Relaxed structures from a DFT study of 4H-SiC (P63mc) with Ti on 6.25% of the Si sites (3.0×10²¹ cm⁻³); periodic array of neutral dopants, site beside 4 C (quasi-cubic), at the undoped r2SCAN lattice

They can include metastable forms, forms that only their symmetry keeps from distorting, and reference structures, such as a clean host or a free molecule. Many lattices were held, and may come from another functional.

A doped cell (TiSi15C16), relaxed in r2SCAN on the undoped crystal's lattice:
{"group": "P3m1", "cell": {"a": 6.156, "c": 10.077}, "sites": [["C", "1a", 0, 0, 0.1981], ["C", "1a", 0, 0, 0.6883], ["C", "1b", "1/3", "2/3", 0.9373], ["C", "1c", "2/3", "1/3", 0.4377], ["C", "3d", 0.0002, 0.5001, 0.1874], ["C", "3d", 0.0005, 0.5003, 0.6861], ["C", "3d", 0.1673, 0.3345, 0.4391], ["C", "3d", 0.3506, 0.1753, 0.9335], ["Si", "1a", 0, 0, 0.4997], ["Si", "1b", "1/3", "2/3", 0.7491], ["Si", "1c", "2/3", "1/3", 0.2499], ["Si", "3d", 0.0002, 0.5001, 0.9998], ["Si", "3d", 0.0003, 0.5002, 0.4998], ["Si", "3d", 0.1671, 0.3341, 0.2516], ["Si", "3d", 0.3362, 0.1681, 0.7485], ["Ti", "1a", 0, 0, 0.9979]]}

A doped cell (TiSi15C16), relaxed in r2SCAN on the undoped crystal's lattice:
{"group": "P3m1", "cell": {"a": 6.156, "c": 10.077}, "sites": [["C", "1a", 0, 0, 0.1876], ["C", "1a", 0, 0, 0.6868], ["C", "1b", "1/3", "2/3", 0.9353], ["C", "1c", "2/3", "1/3", 0.4499], ["C", "3d", 0.0013, 0.5007, 0.6886], ["C", "3d", 0.015, 0.5075, 0.1832], ["C", "3d", 0.1669, 0.3339, 0.4382], ["C", "3d", 0.3329, 0.1664, 0.9377], ["Si", "1a", 0, 0, 0.4997], ["Si", "1a", 0, 0, 0], ["Si", "1b", "1/3", "2/3", 0.7502], ["Si", "3d", 0.0016, 0.5008, 0.502], ["Si", "3d", 0.0017, 0.5009, 0.9981], ["Si", "3d", 0.167, 0.334, 0.2498], ["Si", "3d", 0.333, 0.1665, 0.75], ["Ti", "1c", "2/3", "1/3", 0.2518]]}
